DFT results

Compound  Symmetry  Theory  Formation energy [eV/atom]
Na₂Bi₂Te₃Se  Imm2, orthorhombic  MACE-MPA-0 (machine-learned potential)  -0.55